{"compound": "CrBr₂ (chromium dibromide)", "space_group": "P1̄", "method": "PBE+D3(BJ)", "magnetic moment per atom [μ_B/atom]": 0.00}
{"compound": "In₈AuCuMn₂", "space_group": "P422", "method": "PW91", "magnetic moment per atom [μ_B/atom]": 0.02}
{"compound": "MnFeCo4Ni2", "space_group": "P3m1", "system": "+2% biaxial strain in the (0001) plane, other dimensions held", "method": "WC", "magnetic moment per atom [μ_B/atom]": 1.11}
{"compound": "Fe2PtNi5", "space_group": "P4/mmm", "system": "+1% uniaxial strain along [001], other dimensions held", "method": "DFT (PBE)", "magnetic moment per atom [μ_B/atom]": 1.20}
{"compound": "VS2", "space_group": "P-3m1", "system": "on the lattice of HfS2", "method": "DFT (PBEsol)", "magnetic moment per atom [μ_B/atom]": 0.35}
{"compound": "NbTiO₄", "space_group": "I4̄m2", "system": "uniaxially strained by +1.6% along [110], zero transverse strain", "method": "TPSS", "magnetic moment per atom [μ_B/atom]": 0.11}
{"compound": "CdI2-type cobalt bromide", "method": "DFT-LDA", "magnetic moment per atom [μ_B/atom]": 0.99}
{"compound": "Ni (nickel)", "space_group": "Fm3̄m", "method": "DFT (PBE)", "magnetic moment per atom [μ_B/atom]": 0.64, "experiment": "saturation moment per atom 0.6 μB (bulk)"}
{"compound": "WV2ReS8", "space_group": "P-6m2", "system": "on the lattice of WMo2ReS8", "method": "vdW-DF-C09", "magnetic moment per atom [μ_B/atom]": 0.08}
{"compound": "HfMn6Sn6", "space_group": "P6/mmm", "system": "-1.5% uniaxial strain along [0001]", "method": "DFT (PBEsol)", "magnetic moment per atom [μ_B/atom]": 0.97}
{"compound": "AlFeNP", "space_group": "P3m1", "method": "PW91", "remark": "not the ground state", "magnetic moment per atom [μ_B/atom]": 0.92}
{"compound": "VSiO₄", "space_group": "I4₁md", "method": "DFT-LDA", "magnetic moment per atom [μ_B/atom]": 0.17}